DFT results

When a neutral vacancy on the Zr sublattice (V_Zr) in a sheet of yttrium zirconium chloride YZrCl2 (36-atom cell, chemical potentials of the pure elements) is calculated with PET-OMAD-S (machine-learned potential), the formation energy E_f is 2.74 eV. We ran GGA-PBE on neutral H at an interstitial site (H_i) in calcium oxide CaO [#139] ((001) biaxial strain ε = +3%, 32-atom cell, O-rich limit) and found that its formation energy E_f is 2.70 eV. When a neutral vacancy on the S sublattice (V_S) in titanium sulfide TiS2 [#141] (24-atom cell, S-rich growth conditions) is calculated with DFT-LDA (remark: doubtful: it includes the strain energy of another functional's geometry), the formation energy E_f is 2.26 eV. We ran PET-MAD-S 1.6 (machine-learned potential) on a neutral Sc vacancy in ScN [Fm-3m] (32-atom cell, N-rich) and found that its formation energy E_f is 4.32 eV. When a neutral vacancy on the S sublattice (V_S) (site 1 of 3) in Cd2SSe [#8] (36-atom cell, chemical potentials of the pure elements) is calculated with DFT-LDA (remark: doubtful: it includes the strain energy of another functional's geometry), the formation energy E_f is 3.26 eV. We ran LAK on a neutral vacancy on the Mo sublattice (V_Mo) (site 2 of 2) in tungsten molybdenum carbide WMo3C4 [#25] (32-atom cell, chemical potentials of the pure elements) (remark: doubtful: it includes the strain energy of another functional's geometry) and found that its formation energy E_f is 5.80 eV. When a neutral Nb-on-Ta antisite in TaNb2CN2 [P-6m2] (under +1.5% of biaxial strain in the (0001) plane (on the ordered crystal's own axes), 24-atom cell, from the pure elements) is calculated with optB88-vdW (remark: doubtful: it includes the strain energy of another functional's geometry), the formation energy E_f is -0.01 eV. We ran PBE+D3(BJ) on neutral interstitial Sb (Sb_i) in BiSb3S3Te3 [#1] (30-atom cell, chemical potentials of the pure elements) (remark: doubtful) and found that its formation energy E_f is 2.02 eV. When neutral interstitial P (P_i) in AgPS3 [#12] (30-atom cell, chemical potentials of the pure elements) is calculated with PBE+D3 (remark: doubtful: it includes the strain energy of another functional's geometry), the formation energy E_f is 1.80 eV. We ran GGA-PBE on a neutral vacancy on the Si sublattice (V_Si) (site 1 of 2) in Ge3Si3N8 [#5] (28-atom cell, chemical potentials of the pure elements) and found that its formation energy E_f is 10.09 eV. We ran PET-MAD-S 1.6 (machine-learned potential) on a neutral vacancy on the Sc sublattice (V_Sc) in scandium tantalum indium carbide ScTaInC [#186] (biaxially strained by +0.8% in the (0001) plane, supercell of 32 atoms, pure-element chemical potentials) and found that its formation energy E_f is 4.06 eV. When neutral antisite N on the C sublattice (N_C) in Ti4C3N [#221] (32-atom cell, chemical potentials of the pure elements) is calculated with r²SCAN, the formation energy E_f is -1.91 eV. When a neutral vacancy on the N sublattice (V_N) in tungsten nitride WN [#194] (32-atom cell, N-rich growth conditions) is calculated with GGA-PBEsol, the formation energy E_f is 1.35 eV. When a neutral Tl interstitial in PtTl2 [I4/mcm] (24-atom cell, Tl-rich) is calculated with DFT-LDA (remark: doubtful: it includes the strain energy of another functional's geometry), the formation energy E_f is 1.31 eV. We ran DFT-LDA on a neutral vacancy on the Si sublattice (V_Si) (site 2 of 8) in Si8Ge7Sn [#8] (48-atom cell, chemical potentials of the pure elements) (remark: doubtful: it includes the strain energy of another functional's geometry) and found that its formation energy E_f is 1.42 eV. When a neutral vacancy on the S sublattice (V_S) in NbWS2Se2 [#187] (24-atom cell, chemical potentials of the pure elements) is calculated with SevenNet-0 (machine-learned potential) (remark: doubtful: it includes the strain energy of another functional's geometry), the formation energy E_f is 3.09 eV. We ran MACE-MPA-0+D3(BJ) (machine-learned potential) on a neutral vacancy on the Mo sublattice (V_Mo) (site 4 of 4) in Mo4SSe7 [#8] (24-atom cell, chemical potentials of the pure elements) and found that its formation energy E_f is 3.92 eV. When a neutral vacancy on the Ge sublattice (V_Ge) (site 12 of 15) in SiGe15 [#156] (48-atom cell, Ge-rich growth conditions) is calculated with PET-OMat-S (machine-learned potential), the formation energy E_f is 2.39 eV. When neutral antisite Al on the Ga sublattice (Al_Ga) (site 2 of 2) in gallium aluminum nitride Ga2AlN3 [#36] (24-atom cell, chemical potentials of the pure elements) is calculated with DFT-LDA (remark: doubtful: it includes the strain energy of another functional's geometry), the formation energy E_f is -1.92 eV. We ran PBE+D3(BJ) on a neutral In vacancy (next to 1 As and 3 P) in In3PAs2 [P3m1] (24-atom cell, from the pure elements) (remark: doubtful: it includes the strain energy of another functional's geometry) and found that its formation energy E_f is 4.00 eV. We ran GGA-PBE on a neutral vacancy on the O sublattice (V_O) in potassium rubidium tin oxide KRbSn2O3 [#166] (28-atom cell, chemical potentials of the pure elements) (remark: doubtful: it includes the strain energy of another functional's geometry) and found that its formation energy E_f is 3.46 eV. We ran MACE-MPA-0 (machine-learned potential) on a neutral H interstitial in rock-salt InN [Fm-3m] (32-atom cell, N-rich) and found that its formation energy E_f is 0.75 eV. We ran DFT-LDA on a neutral vacancy on the K sublattice (V_K) in B2 KBr (32-atom cell, K-rich growth conditions) (remark: doubtful: it includes the strain energy of another functional's geometry) and found that its formation energy E_f is 4.44 eV. When neutral antisite Ge on the Ga sublattice (Ge_Ga) (4-fold site) in alpha-Ga4GeO8 (26-atom cell, chemical potentials of the pure elements) is calculated with MACE-MPA-0 (machine-learned potential), the formation energy E_f is 0.97 eV. When neutral antisite C on the S sublattice (C_S) in Na4CaCS [#187] (28-atom cell, chemical potentials of the pure elements) is calculated with PET-MAD-S 1.6 (machine-learned potential), the formation energy E_f is 8.38 eV. When a neutral Te vacancy in Cd2SeTe [P-4m2] (under +2% of biaxial strain in the (001) plane, 32-atom cell, from the pure elements) is calculated with GGA-PBEsol, the formation energy E_f is 2.50 eV. When neutral antisite As on the In sublattice (As_In) (site 2 of 2) in indium gallium arsenide In4GaAs5 [#8] (30-atom cell, chemical potentials of the pure elements) is calculated with WC (remark: doubtful: it includes the strain energy of another functional's geometry), the formation energy E_f is 1.67 eV. When neutral antisite Cu on the Co sublattice (Cu_Co) in CoCuAl2 intermetallic [#123] (32-atom cell, chemical potentials of the pure elements) is calculated with r²SCAN (remark: doubtful: it includes the strain energy of another functional's geometry), the formation energy E_f is 0.84 eV. We ran GGA-PBE on a neutral Al vacancy in Al2PAs [P-4m2] (32-atom cell, from the pure elements) and found that its formation energy E_f is 4.51 eV. We ran GGA-PBE on neutral C at an interstitial site (C_i) in epsilon-Fe3N (24-atom cell, Fe-rich growth conditions) and found that its formation energy E_f is 0.39 eV. We ran GGA-PBEsol on a neutral Hf-on-Ga antisite in Hf5Ga3 [P63/mcm] (32-atom cell, Ga-rich) (remark: doubtful: it includes the strain energy of another functional's geometry) and found that its formation energy E_f is 3.36 eV. We ran PET-MAD-S 1.6 (machine-learned potential) on a neutral Si vacancy (site 3 of 3) in SnSi3Ge4 [P3m1] (32-atom cell, from the pure elements) and found that its formation energy E_f is 3.01 eV.